Computed values

hybrid DFT (HSE06) predicts that PtPd2In3 (P4/mmm) has a DOS within ~0.2 eV of E_F of 0.315 states/eV per atom.

DFT-PBEsol predicts that delta′-NbN (P63/mmc) (at 10 GPa) has a DOS within ~0.2 eV of E_F of 0.196 states/eV per atom, a mean Fermi velocity ⟨v_F⟩ of 4.958 10⁵ m/s, an arithmetic mean of the Voigt and Reuss shear moduli of 227.5 GPa, a Young's modulus (Voigt–Reuss–Hill average) of 570.2 GPa, an elastic constant C11 of 675.6 GPa and an elastic constant C12 of 264.0 GPa. In experiments on NbN (hexagonal) at ambient pressure, the Young's modulus is 480 GPa. In experiments on NbN (phase not stated) at ambient pressure, the shear modulus is 156 GPa (isotropic average).

TASK predicts that intermetallic Ta2CrIr (P4/mmm) has a DOS within ~0.2 eV of E_F of 0.614 states/eV per atom and a mean Fermi velocity ⟨v_F⟩ of 4.216 10⁵ m/s.

DFT-PBEsol predicts that intermetallic WPt (Amm2) has a DOS within ~0.2 eV of E_F of 0.565 states/eV per atom, an arithmetic mean of the Voigt and Reuss shear moduli of 148.9 GPa, a Young's modulus (Voigt–Reuss–Hill average) of 387.0 GPa, a ν_H of 0.299, a longitudinal acoustic velocity (polycrystalline average) of 5.002 km/s and an aggregate shear-wave velocity V_S of 2.678 km/s.

r2SCAN+D3(BJ) predicts that Se (C2/m) (at 4 GPa) has a DOS within ~0.2 eV of E_F of 0.304 states/eV per atom.

DFT (r2SCAN) gives intermetallic Sc5Cr (Cmmm) (remark: not the ground state) a DOS within ~0.2 eV of E_F of 1.295 states/eV per atom, a spin polarization around the Fermi energy of -6.34 % and a largest local magnetic moment (spin contribution) of 3.627 Bohr magnetons.

DFT (LDA) gives intermetallic Ti2RhPtGa2 (P-6m2) (+2.4% biaxial strain in the (0001) plane) a DOS within ~0.2 eV of E_F of 0.507 states/eV per atom.

r2SCAN+D3(BJ)-ATM+SOC predicts that intermetallic LaAg4Zn2 (I4/mmm) (on the lattice of LaAg4Al2) has a DOS within ~0.2 eV of E_F of 0.459 states/eV per atom.

DFT-PBEsol predicts that La4SnP (P4/mmm) has a DOS within ~0.2 eV of E_F of 0.953 states/eV per atom, an arithmetic mean of the Voigt and Reuss shear moduli of 10.49 GPa, a Young's modulus (Voigt–Reuss–Hill average) of 29.58 GPa, an elastic constant C11 of 64.78 GPa, an elastic constant C12 of 50.98 GPa and an elastic constant C13 of 45.53 GPa.

DFT (r2SCAN) gives TaNb3Mo2C3 (tantalum niobium molybdenum carbide) (P3m1) a DOS within ~0.2 eV of E_F of 0.378 states/eV per atom.

DFT-PBEsol predicts that intermetallic TiRh2 (P6_3/mmc) has a DOS within ~0.2 eV of E_F of 0.581 states/eV per atom, an unscreened plasma energy averaged over polarisation directions of 3.990 eV, a basal-plane Drude plasma energy ħω_p of 3.279 eV, a ħω_p,c of 5.125 eV, a direction-averaged resistivity scaling figure of merit (ρ_0λ) of 13.50 10⁻¹⁶ Ω m² and a ρλ perpendicular to the c-axis of 21.34 10⁻¹⁶ Ω m².

MS-B86bl gives AuAl6Si2 (P-62m) (remark: doubtful) a DOS within ~0.2 eV of E_F of 0.335 states/eV per atom.

HISS predicts that intermetallic Ca2LaNi (P4mm) has a DOS within ~0.2 eV of E_F of 0.694 states/eV per atom and a mean Fermi velocity ⟨v_F⟩ of 3.528 10⁵ m/s.

WC predicts that intermetallic Hf2Mo (Cmcm) (+2% uniaxial strain along [010]) has a DOS within ~0.2 eV of E_F of 1.184 states/eV per atom.

rSCAN gives Hf2S (hafnium sulfide) (P6_3/mmc) (+2.4% biaxial strain in the (10-10) plane, other dimensions held) (remark: doubtful) a DOS within ~0.2 eV of E_F of 0.483 states/eV per atom.

DFT-PBEsol gives Ba2Cd2Au4ZnCu (C222) (remark: doubtful) a DOS within ~0.2 eV of E_F of 0.385 states/eV per atom.

DFT-PBEsol predicts that intermetallic Zr5Mo (C2/m) (-1.2% biaxial strain in the (001) plane) has a DOS within ~0.2 eV of E_F of 1.283 states/eV per atom, an energy relative to the unstrained structure of 3.247 meV/atom and a direction-averaged in-plane stress σ_ip (positive for tension) of -2.055 GPa.

hybrid DFT (HSE06) predicts that BaPtInSn2 (Imm2) (-0.8% biaxial strain in the (001) plane) has a DOS within ~0.2 eV of E_F of 0.338 states/eV per atom, an energy relative to the unstrained structure of 0.834 meV/atom and a direction-averaged in-plane stress σ_ip (positive for tension) of -0.680 GPa.

PBEsol+SOC predicts that intermetallic RuPt (R-3m) has a DOS within ~0.2 eV of E_F of 0.987 states/eV per atom.

MS1 predicts that PdRuGe (P63/mmc) has a DOS within ~0.2 eV of E_F of 0.741 states/eV per atom.

DFT-PBEsol predicts that MnP-type PtGe (Pnma) (-0.75% biaxial strain in the (100) plane) has a DOS within ~0.2 eV of E_F of 0.237 states/eV per atom, an energy relative to the unstrained structure of 1.106 meV/atom and a direction-averaged in-plane stress σ_ip (positive for tension) of -1.523 GPa.

DFT-PBEsol gives B1 TiC (+1% uniaxial strain along [110]) a DOS within ~0.2 eV of E_F of 0.151 states/eV per atom, a mean Fermi velocity ⟨v_F⟩ of 5.522 10⁵ m/s, an energy relative to the unstrained structure of 1.246 meV/atom and a uniaxial normal stress (compression negative) of 4.235 GPa.

OFR2 predicts that ordered Zr0.25Hf0.75C (Pmmm) (on the lattice of ZrNb3C4) has a DOS within ~0.2 eV of E_F of 0.130 states/eV per atom.

DFT (r2SCAN) predicts that intermetallic NbRh2Al3 (P4/mmm) (+2% biaxial strain in the (001) plane) has a DOS within ~0.2 eV of E_F of 0.393 states/eV per atom, an energy relative to the unstrained structure of 9.856 meV/atom and a direction-averaged in-plane stress σ_ip (positive for tension) of 5.453 GPa.

DFT-PBEsol gives intermetallic Ti4CuAl3 (P3m1) a DOS within ~0.2 eV of E_F of 0.865 states/eV per atom.

rVV10 predicts that sudovikovite (PtSe2) (+1.5% uniaxial strain along [11-20], other dimensions held) has a DOS within ~0.2 eV of E_F of 0.270 states/eV per atom, a mean Fermi velocity ⟨v_F⟩ of 3.893 10⁵ m/s, an energy relative to the unstrained structure of 2.382 meV/atom and a uniaxial normal stress (compression negative) of 2.323 GPa.

hybrid DFT (HSE06) gives V4AgAlC2 (vanadium silver aluminum carbide) (P-6m2) a DOS within ~0.2 eV of E_F of 0.415 states/eV per atom.

SCAN predicts that ordered Ta0.6Nb0.4 (R-3m) (on the lattice of Ta3Mo2) has a DOS within ~0.2 eV of E_F of 1.222 states/eV per atom.

DFT-PBEsol gives intermetallic FeNi4 (I4/m) a DOS within ~0.2 eV of E_F of 1.265 states/eV per atom, a spin polarization around the Fermi energy of -73.10 %, an arithmetic mean of the Voigt and Reuss shear moduli of 104.3 GPa, a Young's modulus (Voigt–Reuss–Hill average) of 270.8 GPa, a largest local magnetic moment (spin contribution) of 2.726 Bohr magnetons and a ν_H of 0.298.

PBEsol+D3(BJ) predicts that HgO (mercury oxide) (R3m) (on the lattice of CdO) has a DOS within ~0.2 eV of E_F of 0.111 states/eV per atom.

DFT (r2SCAN) predicts that intermetallic La2Rh (R-3m) (-0.8% biaxial strain in the (0001) plane) has a DOS within ~0.2 eV of E_F of 1.032 states/eV per atom, a mean Fermi velocity ⟨v_F⟩ of 3.537 10⁵ m/s, an energy relative to the unstrained structure of 0.381 meV/atom and a direction-averaged in-plane stress σ_ip (positive for tension) of -0.389 GPa.

LAK predicts that CaAlSb (calcium aluminum antimonide) (I4/mmm) (on the lattice of CaMgSb) has a DOS within ~0.2 eV of E_F of 0.488 states/eV per atom.